crystal, system, method, remark, result
"a 5-atom Mo cluster on a free monolayer of MoS2, with one top S in 16 missing", "lowest form found, unreacted with the surface", r2SCAN+rVV10, this method missed its lab check; each separated part has a vacancy of its own; rests on an intact structure that is metastable against reacting with the surface, "detachment energy of one atom to an isolated adatom 0.71 eV; fragmentation energy, N → 3 + 2 atoms, both fragments adsorbed 1.16 eV"
Mo6 cluster adsorbed on monolayer WS2, "lowest-energy structure found, unreacted with the surface", GGA-PBEsol, the same calculation in r2SCAN+rVV10 missed its lab check; rests on an intact structure that is metastable against reacting with the surface, detachment energy of one atom to an isolated adatom 4.42 eV
a 3-atom Co cluster on monolayer MoSe2, "lowest form found, unreacted with the surface", rev-vdW-DF2, the same calculation in r2SCAN+rVV10 missed its lab check; an atom lies within the surface; rests on an intact structure that is metastable against reacting with the surface, detachment energy of one atom to an isolated adatom 0.65 eV
a 3-atom Ni cluster on bare ZrN(100), "lowest form found, unreacted with the surface", r2SCAN+rVV10, this method missed its lab check; the program warned about an electronic state, detachment energy of one atom to an isolated adatom 0.51 eV
cluster of 6 Ru atoms on Ti(0001), "lowest-energy structure found, unreacted with the surface", r2SCAN+rVV10, "this method missed its lab check; a larger cell may hold a lower, longer shape; the slab's magnetism may be an artefact", detachment energy of one atom to an isolated adatom 0.40 eV
α-MoO3(010)-supported Ir_5 cluster (bare support), "lowest-energy structure found, unreacted with the surface", r2SCAN+rVV10, this method missed its lab check; an atom lies within the surface; rests on an intact structure that is metastable against reacting with the surface, detachment energy of one atom to an isolated adatom 1.74 eV
"a 6-atom Au cluster on Si(111), with one CH3 on each top Si atom", "lowest form found, unreacted with the surface", GGA-PBEsol, "the same calculation in r2SCAN+rVV10 missed its lab check; may include a change of the surface itself; a larger cell may hold a lower, longer shape", detachment energy of one atom to an isolated adatom 3.06 eV
"Sn_4/W2N(001), tetragonal β-Mo2N prototype, unterminated", "lowest-energy structure found, unreacted with the surface", RPBE, "the same calculation in r2SCAN+rVV10 missed its lab check; the program warned about an electronic state; the surface is metastable, as it has a lower form", detachment energy of one atom to an isolated adatom -0.17 eV
Cu6 adsorbed on the fluorinated α-Al2O3(0001) surface with 15.3 bridging F atoms per nm², "lowest-energy structure found, unreacted with the surface", GGA-PBEsol, the same calculation in r2SCAN+rVV10 missed its lab check; the program warned about an electronic state, detachment energy of one atom to an isolated adatom 3.14 eV
Cu_6 on bare CoSi2(111) terminated by a Si-Co-Si trilayer, "lowest-energy structure found, unreacted with the surface", r2SCAN+rVV10, "this method missed its lab check; a larger cell may hold a lower, longer shape", detachment energy of one atom to an isolated adatom -0.45 eV
supported Al_4 cluster on bare GaAs(110), "lowest-energy structure found, unreacted with the surface", r2SCAN+rVV10, this method missed its lab check; may include a change of the surface itself; an atom lies within the surface; the flat form isn't level, detachment energy of one atom to an isolated adatom 1.29 eV
"a 4-atom Cu cluster on bare Si0.5Ge0.5(100), with buckled dimers (p(2×2))", "lowest form found, unreacted with the surface", GGA-PBEsol, the same calculation in r2SCAN+rVV10 missed its lab check; may include a change of the surface itself; an atom lies within the surface, detachment energy of one atom to an isolated adatom 0.77 eV
a 5-atom Pd cluster on Cu(111), "lowest form found, unreacted with the surface", RPBE, "the same calculation in r2SCAN+rVV10 missed its lab check; a larger cell may hold a lower, longer shape", detachment energy of one atom to an isolated adatom 0.47 eV
Ni_3 adsorbed on NH-for-N substituted TiN(111) (the next N layer fully replaced by NH), "lowest-energy structure found, unreacted with the surface", r2SCAN+rVV10, this method missed its lab check; rests on an intact structure that is metastable against reacting with the surface; an idealized termination, detachment energy of one atom to an isolated adatom 2.21 eV
cluster of 3 W atoms on Al(111), "lowest-energy structure found, unreacted with the surface", GGA-PBEsol, the same calculation in r2SCAN+rVV10 missed its lab check; includes a reaction with the surface, detachment energy of one atom to an isolated adatom 2.62 eV
Cu_5 on α-cristobalite SiO2(101) with 4.9 Cl/nm², "lowest-energy structure found, unreacted with the surface", r2SCAN+rVV10, this method missed its lab check; rests on an intact structure that is metastable against reacting with the surface, detachment energy of one atom to an isolated adatom 2.26 eV
Ni3 cluster adsorbed on monolayer WSe2, "lowest-energy structure found, unreacted with the surface", GGA-PBEsol, the same calculation in r2SCAN+rVV10 missed its lab check; an atom lies within the surface; rests on an intact structure that is metastable against reacting with the surface; a cluster changed between flat and heaped in this method; the flat form isn't level, detachment energy of one atom to an isolated adatom 0.35 eV
a 6-atom Ti cluster on bare TiC(100), "lowest form found, unreacted with the surface", RPBE, "the same calculation in r2SCAN+rVV10 missed its lab check; a larger cell may hold a lower, longer shape; rests on an intact structure that is metastable against reacting with the surface; the program warned about an electronic state", detachment energy of one atom to an isolated adatom 0.68 eV
supported Co_5 cluster on bare β-phase Si3N4(0001), "lowest-energy structure found, unreacted with the surface", GGA-PBEsol, "the same calculation in r2SCAN+rVV10 missed its lab check; an atom lies within the surface; the surface is metastable, as it has a lower form", detachment energy of one atom to an isolated adatom -0.66 eV